With ωB97X-D3(BJ), we obtain for the gas-phase silylation CrO2Cl2 + SiH4 → CrO2(SiH3)Cl + HCl a H-Cl distance (new bond, second product) of 1.28 Å and a Mayer bond order between the newly bonded H and Cl atoms in the second product of 0.99.